clean InP(110), reaction Mg (adatom) + In (top layer) → Mg (top layer) + In (adatom) (incorporation of an adatom), 1.47 nm² cell by RPBE//r²SCAN+rVV10 (remark: not checked against measurements) → incorporation energy (negative if favourable) -0.69 eV